{"compound": "scission of surface-bound Ni(CH2CHCH2)2 into surface-bound Ni(CH2CHCH2) and CH2CHCH2 on the Al/Ni termination of NiAl(110)", "method": "harmonic transition-state theory on r2SCAN+rVV10//rev-vdW-DF2", "remark": "the same calculation in rev-vdW-DF2 missed its lab check on barriers", "decadic logarithm of the forward rate coefficient in s⁻¹ at 200 °C": 10.9, "decadic logarithm of the forward rate coefficient in s⁻¹ at 300 °C": 11.4, "decadic logarithm of the forward rate coefficient in s⁻¹ at 400 °C": 11.7, "log10 of the reverse reaction rate per site in s⁻¹ at unit coverages and 300 °C": 6.0, "log₁₀ of the surface reaction probability per collision from the gas phase at 300 °C": 0.0}
{"compound": "ordered In0.75Al0.25As", "space_group": "No. 215", "system": "substitutional S impurity at the As site (SAs), atomically ordered alloy", "method": "DD-RSH-CAM", "remark": "this method missed its lab check", "highest stable charge state [e]": 1, "minimum stable charge q_min [e]": 0.00}
{"compound": "interstitial oxygen in amorphous indium gallium zinc oxide (In:Ga:Zn = 1:1:4)", "system": "at a site where it rests at charge 0 as a peroxide ion, with O bonded to Zn at 2.02 Å, Zn at 2.06 Å, In at 2.62 Å, and O bonded to Zn at 2.03 Å, Zn at 2.05 Å, Zn at 2.10 Å", "method": "HSE06 (relaxed in HSE06)", "remark": "a learned potential made the glass; not checked against measurements, and a related check on crystals missed; one site in one model", "(0/−) level's depth below the conduction band minimum [eV]": 0.54, "(−/2−) level's depth below the conduction band minimum [eV]": 0.90, "(0/2−) level relative to the valence band maximum [eV]": 1.70, "acceptor ionization energy (0/−) [eV]": 1.88, "(−/2−) level relative to the valence band maximum [eV]": 1.53}
{"compound": "the reaction SiCl3CH3* → CH3* + SiCl3* on Ru/Si-terminated CsCl-type RuSi(110)", "method": "optB88-vdW//rev-vdW-DF2", "remark": "the same calculation in rev-vdW-DF2 missed its lab check; DFT didn't follow the whole path; an earlier saddle may be higher; further bonds break past the saddle", "activation energy from the adsorbed reactant [eV]": 0.89, "apparent activation barrier, referenced to the gas-phase reactant [eV]": 0.36}
{"compound": "PtAl2 (platinum dialuminide)", "space_group": "No. 225", "system": "bound F–vacancy pair, with the vacancy on the Pt site,, relative to the defect-free crystal, F adjacent to 2 Al, HF as F source and H2 as by-product, pure Pt as reservoir for the removed Pt", "method": "PBEsol on rescaled r2SCAN geometries", "remark": "not checked against measurements", "solution energy E_sol excluding zero-point energy [eV]": 2.58, "ΔE_sol (with r2SCAN ZPE correction) [eV]": 2.51}
{"compound": "Hg2AsF6", "space_group": "No. 12", "system": "r2SCAN-relaxed structure, a < c < b", "method": "r2SCAN with spin–orbit coupling + Boltzmann transport with a constant relaxation time", "remark": "the same calculation in r2SCAN missed its lab check on Hall coefficients for a constant mean free path; without dispersion, so weakly bound layers or chains may lie too far apart; so anisotropic that a polycrystal's value can lie far from the mean; numerically unsure, as it hardly conducts in one direction", "ordinary ⟨RH⟩ (295 K, B → 0, orientation average) [×10⁻¹⁰ m³/C]": 8.48}
{"compound": "orthorhombic Hf0.5Zr0.5O2 between TiN(111) electrodes with 5.6 more O per nm²", "system": "mean line of the regular N atoms inside the electrode in a stack", "method": "PBEsol on r2SCAN geometries", "remark": "one small model of the interface; the oxide has a head-to-head domain wall", "σ of the initial-state N 1s core-level shifts over atoms [eV]": 0.02}
{"compound": "Si(111) surface with each topmost Si atom bonded to one H atom", "system": "etch step (*Si)SiHCl2 + H2O(g) → *SiH + SiHCl2(OH)(g) (H2O breaking the last Si-Si back bond), 1.15 nm² surface cell", "method": "transition-state theory on RPBE//r2SCAN+rVV10", "remark": "r2SCAN+rVV10 missed its lab check on barriers", "log10 of the forward rate per vacant site (s⁻¹) from the gas at a reactant partial pressure of 1 Torr and 25 °C": -22.6, "log10 of the forward rate per vacant site (s⁻¹) from the gas at a reactant partial pressure of 1 Torr and 250 °C": -11.9, "log10 of the forward rate per vacant site (s⁻¹) from the gas at a reactant partial pressure of 1 Torr and 600 °C": -6.1}
{"compound": "CH3O(ads) → CH3(ads) + O(ads) on the Ru(10-11) surface", "method": "optB88-vdW//rev-vdW-DF2", "remark": "the same calculation in rev-vdW-DF2 missed its lab check", "activation energy from the adsorbed reactant [eV]": 1.30}
{"compound": "CoAl (cobalt aluminide)", "space_group": "No. 221", "system": "under uniaxial tension along [111], all other stress components relaxed", "method": "r2SCAN", "remark": "run without spin, though a magnetic state lies lower at the highest stress", "lateral strain ε_lat normal to the plane containing the load axis and [1-10] at 1% longitudinal tensile strain [%]": -0.2, "lateral strain ε_lat normal to the plane containing the load axis and [1-10] at 2.5% longitudinal tensile strain [%]": -0.4, "lateral strain ε_lat normal to the plane containing the load axis and [1-10] at 5% longitudinal tensile strain [%]": -0.9, "lateral strain ε_lat normal to the plane containing the load axis and [1-10] at 7.5% longitudinal tensile strain [%]": -1.3, "lateral strain ε_lat normal to the plane containing the load axis and [1-10] at 10% longitudinal tensile strain [%]": -1.8, "lateral strain ε_lat normal to the plane containing the load axis and [1-10] at 12.5% longitudinal tensile strain [%]": -2.2}
{"compound": "1,2,4-triazole adsorbed on hydroxylated monoclinic HfO2(-111), with 2.3 terminal OH and 2.3 bridging OH per nm²", "system": "coverage 0.76 per nm², intact", "method": "RPBE-D3//r2SCAN+rVV10", "remark": "not checked against measurements", "adsorption energy, defined as E(adsorbate/surface) − E(surface) − E(free adsorbate) [eV]": -1.38}
{"compound": "CHCHC* → CHC* + CH* over the Si-terminated (011) facet of IrSi (b < a < c)", "method": "harmonic transition-state theory on rev-vdW-DF2", "remark": "this method missed its lab check on barriers; the barrier may be far too high, as the path may not begin at the reactant's lowest pose", "decadic logarithm of the forward rate coefficient in s⁻¹ at 200 °C": -5.3, "decadic logarithm of the forward rate coefficient in s⁻¹ at 300 °C": -2.1, "decadic logarithm of the forward rate coefficient in s⁻¹ at 400 °C": 0.1, "log10 of the reverse reaction rate per site in s⁻¹ at unit coverages and 300 °C": 8.0}